When a surface Pt atom (bonded to 9 Pt, and to C of the adsorbate; 0.2 Å above the adsorbate-free surface's top heavy atom) beside the adsorbed product of the step GaMe3 → GaMe2* + Me* on bare Pt(111) (coverage 0.94 per nm²) is calculated with r²SCAN+rVV10 (remark: the program warned about the relaxation's electronic state; the product may have lower forms), the length of the shortest platinum–platinum bond is 2.77 Å, the length of the longest platinum–platinum bond is 2.93 Å and the interatomic distance of the Pt-C bond (substrate to adsorbate) is 2.05 Å.